We ran HSE06+D3(BJ) on an O vacancy near the interface of amorphous Al2O3 on monolayer WSe2 (5.5 Å into the amorphous Al2O3 from interface 2, at a site bonded to 3 Al) (remark: one site in one model; includes a wider rearrangement of the stack; an unsure charge correction; a lower structure may be missing; this method missed its lab check) and found that its effective correlation energy U_eff at charge state +1 is -1.26 eV.
We ran RPBE on r²SCAN geometries on dissolved Rh in HfC (Fm-3m) (rich limits set by the pure elements or spontaneous vacancies, ignoring other compounds) (remark: not checked against measurements) and found that its equilibrium interstitial diffusion activation energy Q in the Hf-rich limit, measured from its lowest-energy site is 5.11 eV and its equilibrium interstitial diffusion activation energy Q in the C-rich limit, measured from its lowest-energy site is 6.23 eV.
We ran r2SCAN on an O atom (bonded to 2 In and 2 Zn; 3.20 Å from the defect) at an O vacancy holding one H (charge -1; as H on metal; the missing O was bonded to 2 In and 2 Zn; nearest metals Zn at 1.7 Å, Zn at 2.0 Å, In at 2.1 Å, In at 2.1 Å and In at 3.1 Å) in amorphous InGaZnO_x (In/Ga/Zn molar ratio 1/1/2) (remark: such values missed their lab check; a learned potential made the glass; it may ionize in a larger cell; metals trap two of the electrons, and in HSE06 such forms are almost never as stable as charge +1; the sign means little, as η is near 1) and found that its electric quadrupole coupling constant C_Q of the O-17 nucleus is 1.95 MHz and its electric field gradient asymmetry parameter is 0.95.
When In on Ga's site next to interstitial F in wurtzite GaN (P63mc) (charge 0, spin 1/2, about C1 symmetry, nucleus: Ga with 4 N at 1.93 to 1.95 Å, 4.54 Å from the atom with the most spin) is calculated with DD-PBE0 on HSE06 geometries (remark: this charge is never the stable one), the ⁶⁹Ga nuclear quadrupole coupling eQV_zz/h is 3.91 MHz and the net unpaired spin inside the atomic Voronoi polyhedron is 0.005 electrons.